First-principles data

Q: What does HSE06@PBE give for an ultrathin sheet of ordered GaTe0.5Se0.5 (P63mc) (number of layers: 1) (remark: doubtful)?
A: The ionization energy is 5.8 eV.